crystal & space group & method & shear modulus [GPa] & Young's modulus E [GPa] \\
\hline
rhombohedral ordered Zr0.75Ti0.25N & R-3m & DFT (PBEsol) & 166 & 415 \\
tetragonal LiPd7As2 & I4/mmm & DFT (PBEsol) & 49 & 132 \\
tetragonal Pr2Zn & I4/mmm & DFT (r2SCAN) & 26 & 66 \\
HeBa3In2O6 & I4/mmm & r²SCAN+rVV10 & 43 & 113 \\
tetragonal CaFeO2 & P-42_1m & r²SCAN+U & 48 & 126 \\
orthorhombic GdGa4 & Imma & DFT (r2SCAN) & 36 & 93 \\
tetragonal Pb2BrClF2 & P4mm & r²SCAN+rVV10 & 21 & 55 \\
orthorhombic CuHf6N4 & Cmcm & DFT (r2SCAN) & 134 & 336 \\
orthorhombic PZT 20/80 & Cmm2 & r²SCAN+U & 47 & 119 \\
orthorhombic Sr2HgS3 & Fdd2 & DFT (r2SCAN) & 21 & 53 \\
BaIn2O4 & P21/c & DFT (r2SCAN) & 47 & 126 \\
trigonal BiGaTeO6 & P312 & DFT (r2SCAN) & 68 & 178 \\
rhombohedral GdNi12B6 & R-3m & DFT (r2SCAN) & 107 & 274 \\
orthorhombic HfZrAs & Pnma & DFT (r2SCAN) & 65 & 168 \\
Zr8Pd3Ag & P4/mmm & DFT (r2SCAN) & 49 & 129 \\
monoclinic Cu2ZnSiTe2Se2 & C2 & DFT (r2SCAN) & 29 & 76 \\